Simulation summary

orthorhombic MgTa<sub>2</sub>O<sub>4</sub> (Pnnm) | HSE | magnetization M: 0.00 μB per atom